Relaxed structures from a DFT study of Ru on B's site in Al7BN8 (Cm)

They can include metastable forms and reference structures, such as a clean host or a free molecule. Learned potentials proposed many of the starting structures, and made any amorphous part.

A periodic cell (Al42B5N48Ru, charge -1, net moment 2 μB), relaxed in DD-RSH-CAM with forces of up to 0.10 eV/Å left:
96
Lattice="9.7657 0 0.0055 4.8829 -9.1373 0.0027 -0.0177 0 -10.5579" pbc="T T T"
Al 4.997 -6.079 -10.538
N 12.893 -6.089 -10.534
N 8.01 -3.051 -10.536
Al 9.879 -3.061 -10.536
N 3.117 -0.001 -10.528
Al 5.003 -0.002 -10.542
Al 7.36 -7.577 -9.714
N 10.414 -7.594 -9.684
Al 12.268 -7.59 -9.666
Al 2.478 -1.563 -9.718
N 5.531 -1.547 -9.687
Al 7.385 -1.55 -9.67
N 5.473 -7.628 -9.642
Al 2.478 -4.614 -9.635
N 10.357 -4.602 -9.621
N 5.474 -4.537 -9.624
Al 7.361 -4.526 -9.633
N 10.357 -1.512 -9.639
N 8.059 -7.266 -8.062
N 3.175 -1.875 -8.066
Al 4.909 -7.604 -7.855
Al 9.87 -7.53 -7.916
Al 4.986 -1.61 -7.92
Al 9.792 -1.535 -7.853
N 12.74 -7.508 -7.8
N 3.018 -4.797 -7.783
Al 4.928 -4.587 -7.847
Al 9.811 -4.554 -7.844
N 7.901 -4.343 -7.781
N 7.856 -1.632 -7.803
N 5.53 -6.093 -6.995
N 10.607 -6.072 -6.994
B 12.215 -6.099 -7.003
Al 7.37 -5.983 -6.992
Al 2.486 -3.157 -6.995
N 5.724 -3.068 -6.998
B 7.331 -3.039 -7.007
N 10.412 -3.047 -6.993
N 0.616 -0.001 -7.017
Ru 2.752 -0.002 -7.045
N 5.349 -0.002 -6.996
Al 7.307 -0.002 -6.971
N 12.757 -6.102 -5.392
N 7.874 -3.037 -5.394
Al 4.881 -6.095 -5.278
N 8.004 -6.089 -5.252
Al 9.888 -6.095 -5.254
N 3.121 -3.05 -5.254
Al 5.005 -3.044 -5.257
Al 9.764 -3.044 -5.275
Al 0.09 -0.001 -5.252
Al 4.887 -0.002 -5.159
N 7.956 -0.001 -5.243
N 3.079 0 -4.887
Al 2.496 -4.554 -4.373
N 5.498 -4.593 -4.362
Al 7.379 -4.585 -4.37
N 10.381 -4.546 -4.359
N 5.471 -7.587 -4.341
N 10.41 -7.606 -4.33
Al 12.269 -7.635 -4.346
Al 7.361 -7.543 -4.269
Al 2.478 -1.595 -4.272
N 10.355 -1.552 -4.338
N 5.528 -1.534 -4.333
Al 7.387 -1.504 -4.349
Al 4.955 -7.625 -2.564
Al 9.839 -7.587 -2.566
Al 4.96 -4.563 -2.586
Al 9.842 -4.577 -2.584
Al 4.956 -1.552 -2.569
Al 9.839 -1.515 -2.561
N 12.807 -7.75 -2.499
N 7.919 -7.425 -2.454
N 7.927 -4.671 -2.538
N 3.044 -4.467 -2.54
N 3.036 -1.713 -2.458
N 7.926 -1.39 -2.502
N 5.704 -6.083 -1.734
B 7.356 -6.072 -1.705
N 10.435 -6.078 -1.711
Al 12.271 -6.093 -1.697
B 2.474 -3.07 -1.707
N 5.553 -3.061 -1.714
N 10.587 -3.056 -1.731
Al 7.388 -3.046 -1.699
N 0.679 -0.001 -1.72
Al 2.518 -0.001 -1.712
N 5.705 -0.001 -1.744
B 7.35 -0.001 -1.719
N 7.86 -6.04 -0.177
N 2.977 -3.1 -0.18
N 7.894 -0.001 -0.136
Al 9.76 -6.091 -0.001
Al 4.877 -3.049 -0.005
Al 0.022 -0.002 -0.001

A periodic cell (Al42B5N48Ru, charge -3, net moment 2 μB), relaxed in DD-RSH-CAM with forces of up to 0.12 eV/Å left:
96
Lattice="9.7657 0 0.0055 4.8829 -9.1373 0.0027 -0.0177 0 -10.5579" pbc="T T T"
Al 0 0 -10.554
Al 5.002 -6.07 -10.529
Al 9.706 -6.121 -10.523
N 12.889 -6.066 -10.52
N 8.007 -3.072 -10.524
Al 9.885 -3.069 -10.528
Al 4.823 -3.016 -10.525
Al 5.017 -0.001 -10.545
N 5.445 -7.618 -9.651
N 10.435 -7.606 -9.676
Al 12.278 -7.576 -9.651
Al 7.396 -1.561 -9.655
N 5.554 -1.531 -9.679
N 10.327 -1.52 -9.65
Al 7.355 -7.716 -9.594
Al 2.477 -4.574 -9.621
Al 7.359 -4.56 -9.619
N 10.35 -4.613 -9.612
N 5.467 -4.524 -9.615
Al 2.471 -1.421 -9.598
N 8.16 -7.121 -8.083
N 3.282 -2.031 -8.095
Al 4.9 -7.595 -7.859
Al 9.899 -7.573 -7.885
Al 5.017 -1.567 -7.889
Al 9.787 -1.541 -7.857
N 12.742 -7.468 -7.797
N 3.016 -4.814 -7.765
Al 4.92 -4.558 -7.837
Al 9.803 -4.58 -7.835
N 7.899 -4.327 -7.763
N 7.861 -1.669 -7.801
Ru 2.625 -0.012 -7.319
N 5.232 -9.136 -7.002
N 5.535 -6.079 -6.991
N 10.623 -6.075 -6.975
B 12.216 -6.108 -7.016
Al 7.379 -5.967 -6.981
Al 2.496 -3.173 -6.984
N 5.742 -3.064 -6.977
N 10.419 -3.058 -6.989
B 7.334 -3.03 -7.018
N 5.526 -0.001 -6.97
Al 7.428 -0.001 -6.953
N 12.77 -6.106 -5.363
N 7.889 -3.031 -5.366
Al 4.888 -6.098 -5.271
Al 5.01 -3.044 -5.252
Al 9.772 -3.04 -5.269
N 8.008 -6.072 -5.238
Al 9.893 -6.094 -5.249
N 3.125 -3.066 -5.241
Al 0.071 0 -5.233
Al 4.887 -0.001 -5.202
N 7.95 0 -5.174
N 7.999 -9.136 -4.832
Al 2.502 -4.561 -4.356
Al 7.384 -4.576 -4.354
N 5.481 -7.586 -4.332
Al 7.375 -7.553 -4.286
N 10.407 -7.599 -4.32
Al 12.259 -7.63 -4.324
N 5.503 -4.592 -4.347
N 10.385 -4.546 -4.345
Al 2.493 -1.583 -4.29
N 10.365 -1.552 -4.33
N 5.525 -1.539 -4.323
Al 7.377 -1.508 -4.327
Al 4.957 -7.618 -2.559
Al 9.823 -7.59 -2.564
Al 4.953 -4.558 -2.57
Al 9.836 -4.58 -2.568
Al 4.94 -1.548 -2.567
Al 9.841 -1.52 -2.556
N 12.809 -7.744 -2.479
N 7.904 -7.4 -2.464
N 7.926 -4.652 -2.529
N 3.044 -4.484 -2.531
N 3.021 -1.736 -2.468
N 7.928 -1.393 -2.482
Al 2.522 0 -1.752
N 5.695 -6.079 -1.728
B 7.351 -6.097 -1.677
N 10.421 -6.085 -1.688
Al 12.262 -6.09 -1.676
N 5.538 -3.052 -1.691
N 10.578 -3.059 -1.727
B 2.469 -3.04 -1.68
Al 7.378 -3.046 -1.679
N 0.678 0.001 -1.723
N 5.718 0 -1.749
B 7.351 0 -1.709
N 7.833 -6.075 -0.165
N 2.95 -3.062 -0.171
N 3.18 0 -0.068
N 7.897 0 -0.129

A periodic cell (Al42B5N48Ru, charge -4, net moment 1 μB), relaxed in DD-RSH-CAM with forces of up to 0.14 eV/Å left:
96
Lattice="9.7657 0 0.0055 4.8829 -9.1373 0.0027 -0.0177 0 -10.5579" pbc="T T T"
Al 4.893 -9.134 -10.55
Al 9.893 -9.136 -10.533
Al 5.006 -6.072 -10.515
Al 9.7 -6.119 -10.513
N 12.888 -6.059 -10.508
N 8.008 -3.071 -10.517
Al 9.891 -3.062 -10.521
Al 4.808 -3.005 -10.508
N 10.432 -7.602 -9.671
N 5.568 -1.525 -9.681
N 10.338 -1.514 -9.652
Al 7.382 -7.782 -9.56
N 5.46 -7.623 -9.643
Al 12.274 -7.572 -9.639
Al 7.353 -4.566 -9.61
N 10.349 -4.609 -9.608
Al 2.481 -4.547 -9.603
N 5.459 -4.521 -9.609
Al 7.405 -1.557 -9.643
Al 2.502 -1.371 -9.575
N 3.307 -2.225 -8.181
N 8.135 -7.055 -8.079
Al 9.842 -7.616 -7.886
Al 4.961 -1.529 -7.901
Al 4.917 -7.585 -7.85
N 12.753 -7.478 -7.794
Al 9.789 -4.599 -7.831
Al 4.883 -4.518 -7.833
N 7.884 -4.306 -7.756
N 7.884 -1.664 -7.796
Al 9.826 -1.534 -7.849
N 2.988 -4.85 -7.744
Ru 2.78 -0.094 -7.42
N 5.261 -9.125 -7.005
N 10.608 -6.104 -6.979
B 12.201 -6.132 -7.03
N 5.513 -6.049 -6.985
Al 7.352 -5.944 -6.968
Al 2.473 -3.183 -6.972
N 10.402 -3.077 -6.981
N 5.741 -3.033 -6.981
B 7.326 -3.01 -7.035
N 5.558 0.001 -6.947
Al 7.443 -0.005 -6.948
Al 4.875 -6.089 -5.267
Al 9.891 -6.099 -5.253
N 12.763 -6.116 -5.341
Al 5.014 -3.035 -5.257
N 7.885 -3.024 -5.344
Al 9.761 -3.043 -5.264
Al 4.975 -9.133 -5.24
N 8.005 -6.054 -5.234
N 3.13 -3.083 -5.24
Al 4.884 -0.002 -5.205
N 7.967 0.001 -5.166
N 8.002 -9.129 -4.817
Al 2.5 -4.57 -4.351
N 5.482 -7.577 -4.335
N 10.405 -7.599 -4.313
Al 12.258 -7.635 -4.318
Al 7.374 -7.542 -4.306
N 5.502 -4.585 -4.342
Al 7.382 -4.566 -4.343
N 10.384 -4.55 -4.342
Al 2.493 -1.585 -4.327
N 10.366 -1.554 -4.337
N 5.526 -1.536 -4.316
Al 7.378 -1.502 -4.321
Al 4.956 -7.611 -2.561
Al 9.817 -7.59 -2.56
Al 4.949 -4.553 -2.564
Al 9.832 -4.579 -2.565
Al 4.932 -1.545 -2.563
Al 9.842 -1.52 -2.562
N 12.81 -7.74 -2.472
N 7.899 -7.384 -2.481
N 7.925 -4.641 -2.523
N 3.043 -4.496 -2.534
N 3.014 -1.745 -2.497
N 7.929 -1.391 -2.476
Al 2.514 0.001 -1.801
N 5.554 -9.134 -1.732
N 10.607 -9.134 -1.743
B 12.236 -9.133 -1.698
N 5.689 -6.076 -1.721
B 7.35 -6.1 -1.67
N 10.418 -6.084 -1.683
Al 12.26 -6.088 -1.664
N 10.57 -3.058 -1.729
B 2.468 -3.036 -1.688
N 5.533 -3.048 -1.683
Al 7.375 -3.041 -1.668
N 7.831 -6.074 -0.169
N 2.944 -3.061 -0.201
N 8.074 -9.135 -0.144
N 12.787 -9.131 -0.123

A periodic cell (Al42B5N48Ru, charge -3), relaxed in DD-RSH-CAM with forces of up to 0.10 eV/Å left:
96
Lattice="9.7657 0 0.0055 4.8829 -9.1373 0.0027 -0.0177 0 -10.5579" pbc="T T T"
Al 0.015 0 -10.554
Al 5.008 -6.079 -10.52
Al 9.712 -6.109 -10.534
N 12.893 -6.075 -10.512
N 8.011 -3.062 -10.516
Al 9.893 -3.058 -10.518
Al 4.828 -3.027 -10.537
Al 5.006 0 -10.544
N 10.43 -7.6 -9.681
Al 7.395 -1.553 -9.652
N 5.548 -1.538 -9.684
Al 7.385 -7.699 -9.607
N 5.472 -7.628 -9.639
Al 12.277 -7.584 -9.648
Al 2.478 -4.577 -9.609
Al 7.359 -4.557 -9.606
N 10.348 -4.609 -9.607
N 5.464 -4.527 -9.61
N 10.355 -1.509 -9.636
Al 2.502 -1.435 -9.609
N 8.12 -7.043 -8.097
N 3.242 -2.112 -8.11
Al 9.846 -7.535 -7.912
Al 4.963 -1.606 -7.916
Al 4.932 -7.613 -7.846
N 12.749 -7.511 -7.789
N 3.003 -4.84 -7.752
Al 4.903 -4.558 -7.833
Al 9.787 -4.581 -7.83
N 7.885 -4.3 -7.751
N 7.867 -1.628 -7.792
Al 9.816 -1.524 -7.842
Ru 2.898 -0.009 -7.303
N 5.517 -6.073 -6.984
N 10.618 -6.085 -6.977
B 12.215 -6.119 -7.005
Al 7.356 -5.946 -6.957
Al 2.472 -3.193 -6.96
N 5.735 -3.053 -6.98
N 10.4 -3.065 -6.982
B 7.33 -3.019 -7.007
N 0.609 0.001 -7.036
N 5.376 -0.001 -7.005
Al 7.315 -0.002 -6.97
N 12.761 -6.113 -5.362
N 7.879 -3.025 -5.366
Al 4.877 -6.091 -5.268
Al 5.005 -3.039 -5.252
Al 9.76 -3.047 -5.265
Al 0.126 0 -5.279
N 8.005 -6.054 -5.225
Al 9.887 -6.099 -5.25
N 3.123 -3.083 -5.229
Al 4.836 -0.001 -5.186
N 7.97 -0.001 -5.235
N 3.107 0.001 -4.708
N 5.469 -7.581 -4.34
N 10.413 -7.608 -4.333
Al 12.268 -7.643 -4.339
Al 7.362 -7.533 -4.283
Al 2.497 -4.573 -4.346
N 5.499 -4.588 -4.345
Al 7.379 -4.564 -4.343
N 10.382 -4.55 -4.342
Al 2.479 -1.604 -4.286
N 10.353 -1.556 -4.338
N 5.53 -1.53 -4.336
Al 7.385 -1.495 -4.342
Al 4.954 -7.62 -2.564
Al 9.817 -7.59 -2.574
Al 4.951 -4.561 -2.568
Al 9.834 -4.577 -2.565
Al 4.934 -1.548 -2.577
Al 9.839 -1.518 -2.562
N 12.806 -7.752 -2.488
N 7.9 -7.376 -2.459
N 7.926 -4.64 -2.523
N 3.044 -4.498 -2.527
N 3.017 -1.76 -2.463
N 7.925 -1.385 -2.491
Al 2.521 0 -1.784
N 5.691 -6.08 -1.724
B 7.353 -6.093 -1.674
N 10.423 -6.086 -1.695
Al 12.263 -6.099 -1.672
N 5.541 -3.051 -1.699
N 10.574 -3.057 -1.722
B 2.471 -3.044 -1.676
Al 7.381 -3.037 -1.675
N 0.676 0 -1.73
N 5.711 0 -1.75
B 7.349 0 -1.716
N 7.838 -6.064 -0.167
N 2.955 -3.072 -0.173
N 8.052 -9.136 -0.085
N 7.902 0 -0.131

A periodic cell (Al42B5N48Ru, charge -2, net moment 1 μB), relaxed in DD-RSH-CAM with forces of up to 0.12 eV/Å left:
96
Lattice="9.7657 0 0.0055 4.8829 -9.1373 0.0027 -0.0177 0 -10.5579" pbc="T T T"
Al 4.893 -9.136 -10.546
Al 4.998 -6.078 -10.527
Al 9.732 -6.101 -10.541
N 12.891 -6.082 -10.52
N 8.007 -3.057 -10.525
Al 9.878 -3.066 -10.528
Al 4.851 -3.042 -10.547
N 3.12 -0.001 -10.534
Al 5.005 0 -10.535
Al 7.367 -7.587 -9.678
N 10.422 -7.6 -9.676
Al 12.272 -7.586 -9.651
Al 2.475 -1.561 -9.713
Al 7.39 -1.552 -9.66
N 5.542 -1.542 -9.687
N 5.476 -7.625 -9.633
Al 2.477 -4.601 -9.617
N 10.352 -4.606 -9.609
N 5.468 -4.534 -9.613
Al 7.358 -4.535 -9.612
N 10.353 -1.518 -9.638
N 8.103 -7.158 -8.091
N 3.214 -1.983 -8.124
Al 9.863 -7.541 -7.9
Al 4.989 -1.612 -7.916
Al 4.918 -7.615 -7.839
N 12.744 -7.503 -7.793
N 3.013 -4.813 -7.764
Al 4.919 -4.579 -7.834
Al 9.798 -4.572 -7.831
N 7.891 -4.326 -7.759
N 7.856 -1.639 -7.8
Al 9.793 -1.535 -7.844
Ru 2.817 -0.062 -7.083
N 5.529 -6.088 -6.987
N 10.616 -6.079 -6.98
B 12.217 -6.105 -6.998
Al 7.371 -5.983 -6.975
Al 2.484 -3.161 -6.989
N 5.728 -3.066 -6.985
N 10.409 -3.058 -6.989
B 7.331 -3.034 -7.005
N 0.558 -0.013 -7.019
N 5.393 -0.011 -6.996
Al 7.331 -0.003 -6.963
N 12.762 -6.101 -5.376
N 7.879 -3.026 -5.38
Al 4.985 -9.135 -5.257
Al 4.882 -6.093 -5.271
Al 5.004 -3.038 -5.252
Al 9.767 -3.04 -5.27
Al 9.754 -9.132 -5.168
N 12.842 -9.136 -5.221
N 8.007 -6.067 -5.232
Al 9.889 -6.094 -5.247
N 3.122 -3.054 -5.245
N 7.987 -9.118 -4.783
Al 2.497 -4.554 -4.365
N 5.498 -4.588 -4.353
Al 7.38 -4.57 -4.359
N 5.469 -7.58 -4.331
N 10.417 -7.6 -4.324
Al 12.271 -7.634 -4.339
Al 7.362 -7.532 -4.267
N 10.383 -4.544 -4.349
Al 2.481 -1.581 -4.278
N 5.528 -1.53 -4.329
Al 7.385 -1.498 -4.34
N 10.355 -1.55 -4.332
Al 4.954 -7.622 -2.557
Al 9.829 -7.585 -2.566
Al 4.957 -4.56 -2.577
Al 9.839 -4.575 -2.574
Al 4.948 -1.549 -2.57
Al 9.842 -1.513 -2.557
N 12.805 -7.749 -2.486
N 7.927 -4.654 -2.531
N 3.044 -4.477 -2.537
N 3.029 -1.726 -2.451
N 7.926 -1.385 -2.49
N 7.909 -7.398 -2.44
N 5.564 -9.135 -1.712
Al 7.404 -9.131 -1.718
N 10.587 -9.136 -1.738
B 12.233 -9.136 -1.707
N 5.698 -6.079 -1.724
B 7.357 -6.075 -1.687
N 10.43 -6.079 -1.699
Al 12.267 -6.092 -1.683
B 2.474 -3.064 -1.7
N 5.547 -3.056 -1.704
N 10.582 -3.057 -1.724
Al 7.384 -3.041 -1.687
N 7.851 -6.039 -0.173
N 2.97 -3.102 -0.191
N 7.9 0.001 -0.127

A periodic cell (Al42B5N48Ru, charge -2, net moment 3 μB), relaxed in DD-RSH-CAM with forces of up to 0.16 eV/Å left:
96
Lattice="9.7657 0 0.0055 4.8829 -9.1373 0.0027 -0.0177 0 -10.5579" pbc="T T T"
Al 5.002 -6.077 -10.532
Al 9.74 -6.097 -10.543
N 12.896 -6.082 -10.528
N 8.013 -3.055 -10.531
Al 9.885 -3.061 -10.528
Al 4.857 -3.041 -10.544
Al 0.012 0 -10.544
N 3.12 -0.001 -10.526
Al 5.005 0 -10.534
Al 7.375 -7.581 -9.687
N 10.421 -7.597 -9.682
Al 12.266 -7.583 -9.658
Al 2.492 -1.558 -9.689
Al 7.383 -1.555 -9.66
N 5.537 -1.541 -9.684
N 5.482 -7.622 -9.636
Al 2.484 -4.606 -9.621
N 10.361 -4.604 -9.615
N 5.479 -4.535 -9.617
Al 7.367 -4.531 -9.62
N 10.366 -1.515 -9.634
N 8.115 -7.225 -8.078
N 3.232 -1.913 -8.08
Al 4.876 -7.581 -7.859
Al 9.893 -7.571 -7.889
Al 5.01 -1.567 -7.89
Al 9.76 -1.559 -7.856
N 12.728 -7.461 -7.809
N 3.018 -4.795 -7.77
Al 4.929 -4.573 -7.837
Al 9.812 -4.566 -7.835
N 7.901 -4.345 -7.769
N 7.846 -1.676 -7.811
N 5.535 -6.088 -6.989
N 10.608 -6.07 -6.984
B 12.209 -6.094 -7.015
Al 7.381 -5.999 -6.993
Al 2.498 -3.139 -6.995
N 5.727 -3.069 -6.988
N 10.419 -3.051 -6.987
B 7.326 -3.045 -7.019
N 0.303 -0.001 -7.016
Ru 2.542 -0.003 -7.043
N 5.505 0 -6.983
Al 7.421 -0.001 -6.958
N 12.764 -6.1 -5.375
N 7.882 -3.036 -5.378
Al 4.885 -6.099 -5.272
Al 5.009 -3.045 -5.253
Al 9.769 -3.038 -5.269
N 8.006 -6.086 -5.244
Al 9.89 -6.093 -5.249
N 3.125 -3.051 -5.248
Al 0.056 0 -5.23
Al 4.91 -0.001 -5.197
N 7.937 -0.001 -5.179
N 3.131 -0.001 -4.837
Al 2.502 -4.553 -4.369
N 5.504 -4.595 -4.355
Al 7.386 -4.583 -4.367
N 10.387 -4.542 -4.352
N 5.482 -7.588 -4.334
Al 7.376 -7.555 -4.274
N 10.41 -7.597 -4.321
Al 12.26 -7.626 -4.329
Al 2.493 -1.584 -4.275
N 5.527 -1.541 -4.324
Al 7.378 -1.512 -4.331
N 10.366 -1.549 -4.33
Al 4.962 -7.624 -2.557
Al 9.835 -7.588 -2.565
Al 4.963 -4.561 -2.581
Al 9.845 -4.576 -2.578
Al 4.952 -1.55 -2.568
Al 9.846 -1.514 -2.554
N 12.812 -7.748 -2.482
N 7.932 -4.662 -2.535
N 3.05 -4.474 -2.537
N 7.931 -1.39 -2.483
N 7.916 -7.415 -2.443
N 3.033 -1.722 -2.445
N 5.702 -6.08 -1.728
B 7.362 -6.082 -1.694
N 10.434 -6.078 -1.701
Al 12.271 -6.09 -1.688
B 2.48 -3.059 -1.696
N 5.551 -3.058 -1.702
N 10.585 -3.056 -1.724
Al 7.388 -3.048 -1.691
N 0.684 0 -1.71
Al 2.523 0 -1.707
N 5.706 0 -1.739
B 7.357 0 -1.709
N 7.858 -6.041 -0.178
N 2.976 -3.098 -0.181
N 7.901 -0.001 -0.123

A periodic cell (Al42B5N48Ru, net moment 3 μB), relaxed in DD-RSH-CAM:
96
Lattice="9.7657 0 0.0055 4.8829 -9.1373 0.0027 -0.0177 0 -10.5579" pbc="T T T"
Al 5.001 -6.08 -10.543
N 12.897 -6.093 -10.536
Al 9.881 -3.061 -10.541
N 8.012 -3.046 -10.538
N 3.121 0 -10.519
Al 5.007 -0.001 -10.545
Al 7.364 -7.577 -9.717
N 10.407 -7.589 -9.679
Al 12.267 -7.591 -9.672
Al 2.476 -1.563 -9.737
N 5.52 -1.552 -9.681
Al 7.382 -1.549 -9.677
N 5.482 -7.63 -9.641
Al 2.48 -4.621 -9.644
N 10.362 -4.6 -9.622
N 5.48 -4.54 -9.625
Al 7.364 -4.52 -9.639
N 10.361 -1.512 -9.64
N 8.035 -7.331 -8.005
N 3.138 -1.804 -8.018
Al 4.904 -7.592 -7.871
Al 9.89 -7.526 -7.916
Al 4.936 -4.595 -7.852
Al 5.011 -1.613 -7.917
Al 9.779 -1.556 -7.869
N 12.745 -7.511 -7.8
N 3.025 -4.785 -7.79
Al 9.817 -4.55 -7.849
N 7.906 -4.353 -7.784
N 7.856 -1.628 -7.804
Ru 2.716 -0.025 -7.083
N 5.531 -6.1 -6.994
N 10.607 -6.068 -6.996
B 12.218 -6.093 -6.997
Al 7.368 -5.973 -6.978
Al 2.483 -3.172 -6.981
N 5.72 -3.072 -7
B 7.334 -3.046 -7
N 10.414 -3.044 -6.993
N 0.666 -0.007 -7.025
N 5.339 -0.001 -6.997
Al 7.308 0 -6.974
N 12.756 -6.097 -5.396
N 7.873 -3.039 -5.4
Al 4.881 -6.093 -5.275
N 3.126 -3.044 -5.254
Al 5.01 -3.047 -5.252
Al 9.765 -3.045 -5.272
N 7.967 0 -5.254
N 8.009 -6.089 -5.249
Al 9.893 -6.091 -5.249
Al 0.095 -0.003 -5.237
Al 4.904 0 -5.154
N 7.953 -9.128 -4.961
N 5.502 -4.595 -4.362
Al 7.383 -4.587 -4.364
Al 2.5 -4.549 -4.367
N 10.385 -4.542 -4.359
Al 7.391 -1.503 -4.351
N 5.478 -7.588 -4.345
N 10.413 -7.608 -4.331
Al 12.275 -7.634 -4.348
Al 7.364 -7.538 -4.267
Al 2.485 -1.591 -4.273
N 10.365 -1.55 -4.342
N 5.529 -1.53 -4.335
Al 4.96 -7.625 -2.564
Al 9.849 -7.587 -2.562
Al 4.966 -4.563 -2.585
Al 9.848 -4.576 -2.583
Al 4.966 -1.551 -2.565
Al 9.845 -1.514 -2.561
N 12.813 -7.749 -2.504
N 7.928 -7.436 -2.457
N 7.932 -4.678 -2.532
N 3.05 -4.459 -2.536
N 3.045 -1.699 -2.462
N 7.931 -1.39 -2.508
Al 7.404 -9.135 -1.702
N 5.713 -6.085 -1.734
B 7.36 -6.071 -1.707
N 10.443 -6.077 -1.712
Al 12.278 -6.092 -1.7
B 2.477 -3.07 -1.712
N 5.56 -3.06 -1.716
N 10.596 -3.054 -1.732
Al 7.395 -3.047 -1.704
N 0.683 0 -1.719
N 5.712 0 -1.743
B 7.354 -0.001 -1.724
N 7.868 -6.044 -0.164
N 2.985 -3.098 -0.17
N 7.891 -0.001 -0.136
Al 9.768 -6.085 -0.008
Al 4.886 -3.057 -0.013
Al 0.02 -0.001 -0.006

A periodic cell (Al42B5N48Ru, net moment 1 μB), relaxed in DD-RSH-CAM with forces of up to 0.18 eV/Å left:
96
Lattice="9.7657 0 0.0055 4.8829 -9.1373 0.0027 -0.0177 0 -10.5579" pbc="T T T"
Al 0 0 -10.556
Al 4.999 -6.082 -10.54
N 12.896 -6.093 -10.536
Al 9.882 -3.058 -10.539
N 8.013 -3.047 -10.539
N 3.114 -0.002 -10.502
Al 5.005 0 -10.54
Al 7.36 -7.57 -9.712
N 10.402 -7.587 -9.675
Al 12.266 -7.59 -9.668
Al 2.476 -1.576 -9.727
N 5.523 -1.55 -9.683
Al 7.384 -1.549 -9.673
N 5.483 -7.629 -9.635
Al 2.483 -4.62 -9.643
N 10.365 -4.598 -9.625
N 5.481 -4.54 -9.628
Al 7.364 -4.518 -9.638
N 10.364 -1.51 -9.636
N 8.036 -7.353 -7.976
N 3.156 -1.815 -8.01
Al 4.903 -7.595 -7.86
Al 9.896 -7.529 -7.905
Al 4.936 -4.593 -7.852
Al 5.011 -1.618 -7.914
Al 9.784 -1.548 -7.86
N 12.743 -7.508 -7.801
N 3.025 -4.789 -7.789
Al 9.82 -4.549 -7.849
N 7.908 -4.358 -7.785
N 7.859 -1.636 -7.805
Ru 2.733 -0.021 -7.067
N 5.531 -6.097 -6.992
N 10.607 -6.065 -6.991
B 12.217 -6.094 -6.998
Al 7.366 -5.974 -6.974
Al 2.484 -3.172 -6.985
N 5.725 -3.077 -6.995
B 7.335 -3.05 -7.002
N 10.415 -3.045 -6.991
N 0.642 -0.004 -7.025
N 5.366 -0.005 -7.007
Al 7.319 -0.004 -6.981
N 12.755 -6.098 -5.393
N 7.873 -3.038 -5.396
Al 4.88 -6.094 -5.274
N 3.125 -3.049 -5.255
Al 5.009 -3.047 -5.252
Al 9.765 -3.043 -5.272
N 7.959 0 -5.252
Al 9.799 -9.135 -5.179
N 8.008 -6.081 -5.247
Al 9.891 -6.088 -5.248
Al 0.086 0.001 -5.249
N 7.943 -9.125 -5.047
Al 2.499 -4.55 -4.366
N 5.501 -4.595 -4.361
Al 7.381 -4.583 -4.361
N 10.385 -4.541 -4.358
N 5.478 -7.59 -4.344
N 10.405 -7.612 -4.334
Al 12.271 -7.634 -4.348
Al 7.361 -7.534 -4.284
Al 2.48 -1.595 -4.291
N 5.521 -1.522 -4.338
Al 7.388 -1.503 -4.35
N 10.364 -1.544 -4.343
Al 4.959 -7.626 -2.563
Al 9.851 -7.588 -2.563
Al 4.967 -4.561 -2.585
Al 9.849 -4.575 -2.582
Al 4.968 -1.548 -2.567
Al 9.844 -1.511 -2.562
N 12.811 -7.749 -2.505
N 7.928 -7.45 -2.465
N 7.933 -4.679 -2.529
N 3.05 -4.458 -2.536
N 3.045 -1.684 -2.473
N 7.93 -1.389 -2.507
Al 7.399 -9.136 -1.689
N 10.592 -9.136 -1.738
N 5.712 -6.086 -1.733
B 7.359 -6.077 -1.71
N 10.442 -6.077 -1.713
Al 12.277 -6.092 -1.7
B 2.476 -3.065 -1.718
N 5.559 -3.058 -1.716
N 10.595 -3.05 -1.732
Al 7.394 -3.046 -1.703
N 0.681 0 -1.712
B 7.353 0 -1.721
N 7.87 -6.046 -0.163
N 2.987 -3.096 -0.177
N 7.889 -0.001 -0.135
Al 9.772 -6.084 -0.007
Al 4.888 -3.054 -0.01
